Simulation summary

CaNiMoO(PO4)2 in Pnma by r2SCAN+U => electrons per atom (filled shells, Ni 3d) 8.2, band centre from the valence band top (filled shells, Ni 3d) -3.37 eV, electrons per atom (filled shells, Mo 4d) 3.7, band centre from the valence band top (filled shells, Mo 4d) -4.04 eV, electrons per atom (filled shells, P 3p) 1.0, band centre from the valence band top (filled shells, P 3p) -6.92 eV